[r2SCAN] BeZnSi2P4 in I-4, T/K = 600: lattice thermal conductivity within one 100 nm grain (a) = 7.5 W/(m K), lattice thermal conductivity within one 100 nm grain (b) = 7.5 W/(m K), lattice thermal conductivity within one 100 nm grain (c) = 6.2 W/(m K)